DFT results

With r²SCAN, we obtain for Cu2HfTe2Se (C2/m) an average volume of copper atoms by Bader partitioning of 14.9 Å3, an average volume of hafnium atoms by Bader partitioning of 14.3 Å3, an average volume of tellurium atoms by Bader partitioning of 34.1 Å3 and an average volume of selenium atoms by Bader partitioning of 27.1 Å3.
Calculations on Er2Ni21B6 (Fm-3m) with r²SCAN yield an average volume of erbium atoms by Bader partitioning of 12.9 Å3, an average volume of nickel atoms by Bader partitioning of 10.7 Å3 and an average volume of boron atoms by Bader partitioning of 7.3 Å3.
With r²SCAN, we obtain for Eu3Sb5O12 (I-43m) an average volume of europium atoms by Bader partitioning of 15.0 Å3, an average volume of antimony atoms by Bader partitioning of 22.0 Å3 and an average volume of oxygen atoms by Bader partitioning of 14.1 Å3.
With r²SCAN, we obtain for Ti8V2Ir (C2/m) an average volume of titanium atoms by Bader partitioning of 13.8 Å3, an average volume of vanadium atoms by Bader partitioning of 19.6 Å3 and an average volume of iridium atoms by Bader partitioning of 29.4 Å3.
Calculations on PtAuGa4 (P4/mmm) with r²SCAN yield an average volume of platinum atoms by Bader partitioning of 23.9 Å3, an average volume of gold atoms by Bader partitioning of 24.6 Å3 and an average volume of gallium atoms by Bader partitioning of 15.0 Å3.
Calculations on Zr4CuZn (P4/mcc) with r²SCAN yield an average volume of zirconium atoms by Bader partitioning of 19.5 Å3, an average volume of copper atoms by Bader partitioning of 18.8 Å3 and an average volume of zinc atoms by Bader partitioning of 19.6 Å3.
With r²SCAN, we obtain for VPd6Ag (P4/mmm) an average volume of vanadium atoms by Bader partitioning of 9.9 Å3, an average volume of palladium atoms by Bader partitioning of 15.8 Å3 and an average volume of silver atoms by Bader partitioning of 15.1 Å3.
With r²SCAN, we obtain for La2GaSi2 (C2/m) an average volume of lanthanum atoms by Bader partitioning of 23.8 Å3, an average volume of gallium atoms by Bader partitioning of 21.1 Å3 and an average volume of silicon atoms by Bader partitioning of 26.4 Å3.
Calculations on C14H18N2OS (P-1) with r2SCAN+rVV10 yield an average volume of carbon atoms by Bader partitioning of 9.1 Å3, an average volume of hydrogen atoms by Bader partitioning of 6.3 Å3, an average volume of oxygen atoms by Bader partitioning of 17.8 Å3, an average volume of nitrogen atoms by Bader partitioning of 13.3 Å3 and an average volume of sulfur atoms by Bader partitioning of 31.2 Å3.
Calculations on Nb3AlC (Cmcm) with r²SCAN yield an average volume of niobium atoms by Bader partitioning of 15.9 Å3, an average volume of aluminum atoms by Bader partitioning of 16.3 Å3 and an average volume of carbon atoms by Bader partitioning of 11.4 Å3.
With r²SCAN, we obtain for Y3Pd8In (R3m) an average volume of yttrium atoms by Bader partitioning of 15.4 Å3, an average volume of palladium atoms by Bader partitioning of 19.3 Å3 and an average volume of indium atoms by Bader partitioning of 20.6 Å3.
With r²SCAN, we obtain for TiPdB (Cmcm) an average volume of titanium atoms by Bader partitioning of 8.8 Å3, an average volume of palladium atoms by Bader partitioning of 17.5 Å3 and an average volume of boron atoms by Bader partitioning of 9.4 Å3.
With r2SCAN+rVV10, we obtain for C14H12Cl2CuN4S2 (P21) an average volume of copper atoms by Bader partitioning of 12.4 Å3, an average volume of carbon atoms by Bader partitioning of 10.0 Å3, an average volume of nitrogen atoms by Bader partitioning of 13.7 Å3, an average volume of hydrogen atoms by Bader partitioning of 5.3 Å3, an average volume of sulfur atoms by Bader partitioning of 24.3 Å3 and an average volume of chlorine atoms by Bader partitioning of 30.0 Å3.
With r2SCAN+rVV10, we obtain for Na2SnHBr5 (Cmc2_1) an average volume of sodium atoms by Bader partitioning of 10.6 Å3, an average volume of tin atoms by Bader partitioning of 23.3 Å3, an average volume of hydrogen atoms by Bader partitioning of 4.8 Å3 and an average volume of bromine atoms by Bader partitioning of 38.5 Å3.
With r²SCAN, we obtain for ScFeNiGe2 (I-4m2) an average volume of scandium atoms by Bader partitioning of 11.8 Å3, an average volume of iron atoms by Bader partitioning of 12.8 Å3, an average volume of nickel atoms by Bader partitioning of 13.9 Å3 and an average volume of germanium atoms by Bader partitioning of 19.0 Å3.
Calculations on GaS (Pnnm) with r²SCAN yield an average volume of gallium atoms by Bader partitioning of 16.6 Å3 and an average volume of sulfur atoms by Bader partitioning of 29.1 Å3.
With r²SCAN, we obtain for SrBi2O4 (I4_1) an average volume of strontium atoms by Bader partitioning of 20.3 Å3, an average volume of bismuth atoms by Bader partitioning of 21.2 Å3 and an average volume of oxygen atoms by Bader partitioning of 17.1 Å3.
With r2SCAN+U+rVV10, we obtain for MoSCl3 (C2/c) an average volume of molybdenum atoms by Bader partitioning of 12.5 Å3, an average volume of sulfur atoms by Bader partitioning of 22.8 Å3 and an average volume of chlorine atoms by Bader partitioning of 28.2 Å3.
With r²SCAN, we obtain for SrNi2Cu (R3m) an average volume of strontium atoms by Bader partitioning of 20.4 Å3, an average volume of nickel atoms by Bader partitioning of 18.1 Å3 and an average volume of copper atoms by Bader partitioning of 17.4 Å3.
With r²SCAN, we obtain for Ca3La2Pd2 (C2/m) an average volume of calcium atoms by Bader partitioning of 19.0 Å3, an average volume of lanthanum atoms by Bader partitioning of 39.3 Å3 and an average volume of palladium atoms by Bader partitioning of 42.2 Å3.
Calculations on CrCo2ZnC (P4/mmm) with r²SCAN yield an average volume of chromium atoms by Bader partitioning of 10.1 Å3, an average volume of cobalt atoms by Bader partitioning of 11.3 Å3, an average volume of zinc atoms by Bader partitioning of 13.3 Å3 and an average volume of carbon atoms by Bader partitioning of 8.7 Å3.
Calculations on Li3OsCl8 (C222) with r²SCAN yield an average volume of lithium atoms by Bader partitioning of 3.7 Å3, an average volume of osmium atoms by Bader partitioning of 13.0 Å3 and an average volume of chlorine atoms by Bader partitioning of 31.1 Å3.
Calculations on V12Al3Ge (Pmmm) with r²SCAN yield an average volume of vanadium atoms by Bader partitioning of 13.1 Å3, an average volume of aluminum atoms by Bader partitioning of 15.0 Å3 and an average volume of germanium atoms by Bader partitioning of 18.8 Å3.
With r²SCAN, we obtain for Zr4FeRh (P4/mcc) an average volume of zirconium atoms by Bader partitioning of 18.1 Å3, an average volume of iron atoms by Bader partitioning of 20.8 Å3 and an average volume of rhodium atoms by Bader partitioning of 23.8 Å3.